Calculated properties

hydrogen interstitial in melt-quenched amorphous InGaZnO₄ (3 K/ps), 168-atom sample no. 6 / DD-PBE0 + transition-state theory with r²SCAN prefactors (remark: a learned potential made the glass; the activation energy is too high, to judge by measurements) / activation energy for defect diffusion (charge +1, 100–400 °C): 1.59 eV / log10 of the Arrhenius prefactor of the diffusivity in cm²/s for charge +1 between 100 and 400 °C: -0.6
O-vacancy defect in a-In-Ga-Zn-O of metal composition In:Ga:Zn = 4:2:3 (atomic), mean over samples / HSE06 + transition-state theory with r²SCAN prefactors (remark: a learned potential made the glass; not checked against measurements) / activation energy for defect diffusion (charge +2, 100–400 °C): 1.40 eV
interstitial H in amorphous In-Ga-Zn oxide (In:Ga:Zn = 4:1:1), 174-atom sample no. 3 / HSE06 + transition-state theory with r²SCAN prefactors (remark: a learned potential made the glass; the activation energy is too high, to judge by measurements) / activation energy for defect diffusion (charge +1, 100–400 °C): 1.35 eV / log10 of the Arrhenius prefactor of the diffusivity in cm²/s for charge +1 between 100 and 400 °C: -1.1
oxygen vacancy in amorphous indium–gallium oxide (In:Ga atomic ratio 1:5), 180-atom sample no. 5 / DD-PBE0 + transition-state theory with r²SCAN prefactors (remark: a learned potential made the glass; not checked against measurements) / activation energy for defect diffusion (charge +2, 100–400 °C): 1.55 eV / log10 of the Arrhenius prefactor of the diffusivity in cm²/s for charge +2 between 100 and 400 °C: -0.9